Calculated properties

Crystal	Space group	Case	Method	Remark	Lowest optical phonon at the zone centre (negative if imaginary) [cm⁻¹]
Sn3Ge4Si3	Cm	-	PBEsol	doubtful: it relaxed to a cell whose proportions differ from the given one's by over 8%	32.99
zinc-blende GaSb	F-43m	-1.5% biaxial strain in the (111) plane	CHGNet 0.3.0+D3(BJ) (machine-learned potential)	-	118.1
trigonal Mo2S2SeTe	P3m1, No. 156	+1% [0001] uniaxial strain	PET-MAD-S 1.6+D3(BJ) (machine-learned potential)	-	29.89
orthorhombic YCuOS	Pmm2, No. 25	+2.4% biaxial strain in (001), no Poisson relaxation	PBEsol	-	85.79
tetragonal Fe2Co3Ni3	P-4m2, No. 115	-	SevenNet-0 (machine-learned potential)	-	110.6
orthorhombic WCrO6	Pmm2, No. 25	-	PET-MAD-S 1.6 (machine-learned potential)	doubtful: it relaxed to a cell whose proportions differ from the given one's by over 8%	-515.7
Be2Ge	Fm-3m	-	PBEsol	-	366.5
trigonal tellurium	P3121, No. 152	ε_biax = +1% in the (0001) plane	PBEsol+D3(BJ)	-	80.93